DFT results

An O atom (neighbours In at 2.07 Å (which has 6 O), In at 2.07 Å (4 O), In at 2.17 Å (6 O); 3.09 Å from the defect) at an O vacancy (charge +1; the missing O was bonded to 1 In, 1 Ga and 2 Zn; nearest metals Ga at 1.9 Å, In at 2.2 Å, Zn at 2.4 Å, Zn at 2.6 Å and Ga at 3.4 Å) in non-crystalline InGaZnO$_{4}$ formed by cooling at 270 kelvin per picosecond was studied in r2SCAN meta-GGA (remark: a learned potential made the glass; this form is never the stable one in HSE06), where its site-projected s spin magnetisation (PAW sphere) equals 0.004 electrons and its p-orbital spin population in the atom's PAW sphere equals 0.045 electrons.
Within scalar-relativistic PBE0, a neutral Ga atom interacting with a neutral Rh atom in vacuum (state: lowest found, energy reference: free atoms) (remark: not checked against measurements) is found to have an interaction potential at an internuclear distance of 0.3 Å of 8747.6 eV, an interaction potential at an internuclear distance of 0.35 Å of 5859.7 eV, an interaction potential at an internuclear distance of 0.4 Å of 4065.9 eV, an interaction potential at an internuclear distance of 0.45 Å of 2932.8 eV, an interaction potential at an internuclear distance of 0.5 Å of 2122.0 eV and an interaction potential at an internuclear distance of 0.6 Å of 1107.8 eV.
a polar o-phase (Pca21) HfO$_{2}$ (001) film with 6 layers of metal ions and vacuum on both sides (polar direction [001], HCl taken up on top and bottom (1 each per 26 Å² cell), faces identified by the polarization of the freshly cut slab) was studied in one-shot HSE06 on r2SCAN+rVV10 orbitals and geometries (remark: not checked against measurements; the film left that phase as it relaxed, and what it became depends on the search), where its surface excess energy per unit area relative to the parent crystal and gaseous HCl at 0 K, averaged over both sides equals 0.271 J/m^2 and its formation energy relative to monoclinic P21/c bulk and gas-phase HCl at 0 K equals 145.8 meV per cation.
the reaction Al(CH3)2Cl* → Al(CH3)Cl* + CH3* on Mo(111) was studied in r2SCAN+rVV10//rev-vdW-DF2 (remark: the same calculation in rev-vdW-DF2 missed its lab check), where its barrier height from the adsorbed reactant to the transition state equals 0.50 eV and its transition-state level on the energy profile, with the gas-phase reactant as zero equals -3.28 eV.
The etch step (*O)3Si(OH) + SF4(g) → (*O)3SiF + SF3(OH)(g) (SF4 replacing OH) on amorphous SiO$_{2}$ (4.1 OH/nm²) (initial Si site coordination: 4 O at 1.59/1.61/1.64/1.65 Å, A$_{cell}$ = 1.45 nm²) was studied in HSE06-D3(BJ)//r2SCAN+rVV10 (remark: not checked against measurements; one patch of a glass that a learned potential made; one site of one small amorphous model; the surface is metastable, as it has a lower form), where its adsorption energy E$_{ads}$ prior to reaction, with negative values for exothermic adsorption equals -0.44 eV, its reaction energy from the separated reactants to the separated products equals -0.35 eV, its ΔE (separated reactants → separated products, best site) equals -0.55 eV and its reaction energy from the separated reactants to the adsorbed products, before desorption equals -0.58 eV.
Within binary-encounter-Bethe (BEB) theory on Hartree-Fock orbitals with an ωB97M-V threshold, gaseous HfOCl2 (name: dichlorooxohafnium) (remark: not checked against measurements; Hartree-Fock's electronic state may differ from DFT's) is found to have a total electron-impact ionization cross section at 12 eV of 0.0812 Å², a total electron-impact ionization cross section at 15 eV of 1.12 Å², a total electron-impact ionization cross section at 20 eV of 3.91 Å², a total electron-impact ionization cross section at 30 eV of 7.44 Å², a total electron-impact ionization cross section at 50 eV of 10.4 Å² and a total electron-impact ionization cross section at 70 eV of 11.1 Å².
Within HISS, molybdenum at the zirconium position in baddeleyite (zirconium oxide) (spin magnetic moments of 1 and 2 μB in charge states +1 and 0, respectively) (remark: such values missed their lab check) is found to have an emission FWHM at 0 K for electron capture in charge state +1 of 0.63 eV.
dissociation of adsorbed SiHI$_{3}$ into adsorbed SiHI$_{2}$ and an adsorbed I atom on Si-terminated IrSi(011) (axes b < a < c) was studied in harmonic transition-state theory on rev-vdW-DF2 (remark: this method missed its lab check on barriers; it probably has a faster way to split; a reactant or product has no intact minimum), where its 300 °C reverse rate constant per site at unit coverages, log10(k/s⁻¹) equals -5.7.
An N atom (bonded to 2 C and Hf, and to Ru of the surface) of intact adsorbed HfCp(NMe2)3 on (2×2)-O/Ru(0001) (0.25 ML, hcp hollow) (coverage = 0.99/nm2) was studied in r2SCAN ΔSCF on r2SCAN+rVV10 geometries (remark: not checked against measurements), where its N 1s core-level shift relative to N bonded to 2 C and Hf in gas-phase HfCp(NMe2)3, with the work function of the adsorbate-free surface added equals 0.29 eV, its initial-state part of the N 1s shift (relative to N bonded to 2 C and Hf in gaseous HfCp(NMe2)3, after adding the adsorbate-free surface's work function) equals 2.66 eV and its final-state (screening) part of the N 1s shift (relative to N bonded to 2 C and Hf in gaseous HfCp(NMe2)3, after adding the adsorbate-free surface's work function) equals -2.37 eV.
Within r2SCAN meta-GGA, an O atom (bonded to 3 Ga; 3.77 Å from the defect) at interstitial H (charge +1; as a hydroxyl; nearest metals Ga at 2.4 Å, Ga at 2.5 Å, Zn at 2.8 Å, Zn at 2.9 Å and Zn at 3.3 Å) in amorphous Ga-Zn oxide (Ga:Zn = 2:1) (remark: such values missed their lab check; a learned potential made the glass; includes a lasting rearrangement of the glass) is found to have a NQCC C_Q for ¹⁷O of 6.15 MHz and a quadrupolar asymmetry parameter η$_{Q}$ of 0.28.
Within scalar-relativistic PBE0, an isolated pair of neutral Nb and Tc atoms (lowest electronic state found, spin-unrestricted) (remark: unlike r2SCAN's) is found to have a net number of unpaired electrons at 0.5 Å of 0.00 and a net number of unpaired electrons at 0.7 Å of 0.00.
the fourth transition state in the aqueous cleavage of the Si-N bond of Si(NH2)3-N(SiH3)2 (a cluster model of silicon nitride) by H2SO4 (3 further explicit waters, etchant at 1 mol/L, its parts already together, associative path; at this point: Si-O forms) was studied in ωB97M-V/SMD//B3LYP-D4, where its bond order (Wiberg) of the Si–N linkage to the departing fragment equals 0.74, its IAO atomic charge at the Si centre equals 1.76 e, its partial charge on the leaving nitrogen from intrinsic atomic orbital analysis equals -1.32 e and its forming-bond Si–O Wiberg index equals 0.06.
the oxidative attack of aqueous HO$_{2}$⁻ on the Ge–Si bond of the Ge(GeH$_{3}$)(SiH$_{3}$)(OH)–SiH$_{3}$ cluster model of SiGe (multistep oxidation in 1 M etchant with 3 extra explicit solvent waters) was studied in ωB97M-V/SMD//B3LYP-D4 (remark: this method missed its lab check), where its electronic energy change from the isolated reactants to the product complex equals -511.8 kJ mol⁻¹.
A palladium vacancy defect in Pd$_{2}$Al$_{3}$ (space group No. 164) was studied in RPBE + dilute-defect thermodynamics (remark: not checked against measurements), where its effective defect formation energy in the stoichiometric compound at low temperature equals 0.86 eV.
A surface Si atom (bonded to 6 Ni, and to Zr of the adsorbate; 1.4 Å below the adsorbate-free surface's top heavy atom) beside intact adsorbed ZrCl4 on clean (010) face of orthorhombic NiSi (Pnma, shortest axis b) (coverage = 0.89/nm2) was studied in r2SCAN on r2SCAN+rVV10 geometries (remark: the thin slab distorts; the surface is metastable, as it has a lower form; a bond of the surface opens), where its net Bader charge of the silicon atom in the ground state equals 0.20 e and its Bader charge of Si with the core hole (hole charge included) equals -0.51 e.
Within HSE06 hybrid DFT, H at an interstitial site near the interface between HfO$_{2}$/SiO$_{2}$ and strained Si$_{0.75}$Ge$_{0.25}$(001) (in-plane lattice parameter of Si) (in Si$_{0.75}$Ge$_{0.25}$, 6.6 Å from the lower Si$_{0.75}$Ge$_{0.25}$(001)/SiO$_{2}$ interface (no. 4), bonded to 2 Si for q = +1 and 1 Si for q = -1) (remark: one site in one model; shallow levels aren't counted) is found to have a stable charge state q at E$_{F}$ = E$_{V}$ (Si$_{0.75}$Ge$_{0.25}$) of 1 e and a stable charge state at the CBM of Si$_{0.75}$Ge$_{0.25}$ of -1 e.